Calculated properties

monoclinic TaW3S3Se5 in Pm, neutral missing tungsten atom (v_W) (next to 1 S and 5 Se), 24-atom supercell, elemental reference states by r2SCAN+rVV10 -> defect formation enthalpy ΔH_f 4.83 eV